Simulation summary

Bi migration along the Si⁰-Si³⁺-O path at the Si(001)/SiO2 interface under +0.4% strain (model B, entry 5, Si-Si bond length 2.34 Å, Si-O-Si bond angle 137°)
functional: HSE06 hybrid DFT
final-state energy relative to the initial state of the hop: 0.400 eV

Pd/Rh/Ru(0001) surface (one Pd layer) with adsorbed oxygen
functional: HSE06 (VASP, free layers: 2, layers: 4)
adsorption energy of atomic oxygen at 1/4 monolayer coverage: -0.48 eV
work-function change Δφ at 1/4 monolayer: 1.04 eV

C-doped Cu Σ17(410) grain boundary (interstitial site 3)
functional: LDA (SIESTA, on a learned potential's structure, basis: double-ζ polarised, mesh ang: 28, reach ang: 12, transmission mesh ang: 130)
RA product: 0.518 fΩ m²

(21-30) grain boundary in Ru with O substituted at the small-volume site
functional: r2SCAN (CP2K, on a learned potential's structure, mesh ang: 28, transmission mesh ang: 130)
RA product: 0.796 fΩ m²